crystal & system & method & remark & initial-state O 1s core-level binding energy shift relative to the O average in the defect-free film [eV] & O 1s binding energy shift without final-state effects, relative to the same atom in the absence of the defect [eV] \\
\hline
InGaZnO4 (amorphous, low density, 5.24 g/cm³) & O atom (bonded to 1 In and 2 Ga; 3.10 Å from the defect) at interstitial H (charge -1; as H on metal; nearest metals Ga at 1.6 Å, Zn at 1.8 Å, Ga at 3.0 Å, Zn at 3.2 Å and Ga at 3.3 Å) & r2SCAN & not checked against measurements; a learned potential made the glass; usually not the lowest form at this charge; without the cell's charged background, about 0.2 eV higher per unit of positive charge; with the core hole its sign may differ & 0.15 & 0.13 \\